First-principles data

Na2Ba6Nb2O9(PO4)2 (space group P-3m1)
functional: r²SCAN
nearest neighbours (P–O): 1.53 Å
nearest neighbours (Nb–O): 1.90 Å
nearest neighbours (Na–O): 2.24 Å
nearest neighbours (Ba–O): 2.64 Å

AlS5ScSr2 (space group Cmc2_1, No. 36)
functional: r²SCAN
nearest neighbours (Al–S): 2.20 Å
nearest neighbours (Sc–S): 2.47 Å
nearest neighbours (Sr–S): 2.96 Å

fluorite-type strontium chloride (space group Fm-3m, No. 225)
functional: r2SCAN+rVV10
nearest neighbours (Sr–Cl): 3.01 Å

uranyl chloride (space group Pnma, No. 62)
functional: r²SCAN
nearest neighbours (U–O): 1.74 Å
nearest neighbours (U–Cl): 2.74 Å

BaIn2Te4 (space group Cccm)
functional: r2SCAN+rVV10
nearest neighbours (In–Te): 2.79 Å
nearest neighbours (Ba–Te): 3.59 Å

Na2Zn(SeO4)2·2H2O (space group P-1, No. 2)
functional: r²SCAN
nearest neighbours (H–O): 0.98 Å
nearest neighbours (Se–O): 1.63 Å
nearest neighbours (Zn–O): 2.02 Å
nearest neighbours (Na–O): 2.36 Å

AlBaGeH (space group P3m1, No. 156)
functional: r²SCAN
nearest neighbours (Al–H): 1.72 Å
nearest neighbours (Al–Ge): 2.55 Å
nearest neighbours (Ba–H): 2.61 Å

ordered Cd0.5Zn0.5Se (space group R3m, No. 160)
functional: r2SCAN+rVV10
nearest neighbours (Zn–Se): 2.43 Å
nearest neighbours (Cd–Se): 2.60 Å

Co3In2O8 (space group C2/m)
functional: r2SCAN+U
nearest neighbours (Co–O): 1.85 Å
nearest neighbours (In–O): 2.11 Å

Ba3O4P2Se4 (space group P-1, No. 2)
functional: r²SCAN
nearest neighbours (P–O): 1.54 Å
nearest neighbours (P–Se): 2.19 Å
nearest neighbours (Ba–O): 2.61 Å

ordered Mg0.5Cd0.5Se (space group R3m, No. 160)
functional: r2SCAN+rVV10
nearest neighbours (Mg–Se): 2.56 Å
nearest neighbours (Cd–Se): 2.63 Å

GeS4Te4V4 (space group F-43m, No. 216)
functional: r²SCAN
nearest neighbours (V–S): 2.32 Å
nearest neighbours (Ge–Te): 2.56 Å